{"formula": "intermetallic HoScGa", "sg": "Pnma", "xc": "r2SCAN", "mean atomic volume [Å³ per atom]": 24}
{"formula": "ZnIn2SnP4", "sg": "I-42m", "xc": "PBEsol, with HSE06's band energies", "electron weighted mobility μ_w (mobility × DOS mass^(3/2)) [cm²/Vs]": 140, "c-axis electron mobility (tetragonal, trigonal or hexagonal) [cm²/Vs]": 4300}